Computed values

Q: What does mBJ give for hexagonal Be2GaN2Cl (No. 187)?
A: The computed smallest direct gap is 1.991 eV.

Task: estimate the DFT-LDA result for rhombohedral Na2TaSbO6 (No. 148).
Answer: computed smallest direct gap 2.832 eV

Q: What does HSE06@PBE give for rhombohedral InGa2AlO6 (No. 146) (uniaxial [1-100] strain of -3%)?
A: The computed smallest direct gap is 4.168 eV.

Task: estimate the DFT (PBEsol) result for tetragonal ordered Sn0.5Ge0.25Si0.25 (No. 115) (at 1.5 GPa) (remark: doubtful: the gap is so narrow that the bands may be crossed or inverted).
Answer: computed smallest direct gap 0.123 eV